{"compound": "lithium zinc orthogermanate", "space_group": "Pc", "system": "neutral O vacancy (V_O), O-rich conditions", "method": "DFT-HSE06", "defect formation energy [eV]": 4.0}
{"compound": "Mg3NiO4", "space_group": "Pm-3m", "system": "neutral Ni vacancy (V_Ni), Ni-rich conditions", "method": "r²SCAN+U", "defect formation energy [eV]": 3.8}